{"compound": "CuGa₅Se₈", "space_group": "C2, No. 5", "method": "a fit to the RPA's screening (on r2SCAN's bands)", "inverse range of the screening [Å⁻¹]": 1.21}
{"compound": "CO2", "space_group": "P42/mnm", "method": "a fit to the RPA's screening (on r2SCAN's bands)", "inverse range of the screening [Å⁻¹]": 1.40}